DFT results

r2SCAN meta-GGA gives cubic TiTaCo$_{6}$ (space group Fm$\bar{3}$m, cubic) a density of 10.34 g/cm³, an energy above competing phases of 47 meV/atom, a cohesive energy of 5.23 eV/atom and a states at Fermi level of 0.86 per eV per atom. r2SCAN+rVV10 gives orthorhombic InGeSb (space group Pnma, orthorhombic) a density of 5.62 g/cm³, an energy above competing phases of 88 meV/atom, a cohesive energy of 3.21 eV/atom and a states at Fermi level of 0.03 per eV per atom. r2SCAN+rVV10 predicts that tetragonal Hf$_{2}$WO$_{7}$ (space group P4/nmm, tetragonal) has a density of 7.39 g/cm³, an energy above competing phases of 294 meV/atom and a cohesive energy of 7.13 eV/atom. r2SCAN meta-GGA predicts that CeTiGe2 (space group P21/m) has a density of 6.57 g/cm³, an energy above competing phases of 70 meV/atom, a cohesive energy of 4.82 eV/atom and a states at Fermi level of 0.41 per eV per atom. r2SCAN meta-GGA predicts that tetragonal Ag$_{2}$MoS$_{4}$ (space group I$\bar{4}$2m, tetragonal) has a density of 4.17 g/cm³ and a cohesive energy of 3.67 eV/atom. r2SCAN meta-GGA gives rhombohedral GaMo$_{3}$O$_{6}$ (space group R$\bar{3}$, rhombohedral) a density of 6.21 g/cm³, an energy above competing phases of 71 meV/atom and a cohesive energy of 5.56 eV/atom. r2SCAN+rVV10 predicts that monoclinic ZnSi$_{2}$O$_{5}$ (space group P2$_{1}$, monoclinic) has a density of 3.24 g/cm³, an energy above competing phases of 20 meV/atom and a cohesive energy of 5.90 eV/atom. r2SCAN meta-GGA predicts that RhOF (space group Pnma) has a density of 6.30 g/cm³, an energy above competing phases of 83 meV/atom and a cohesive energy of 4.27 eV/atom.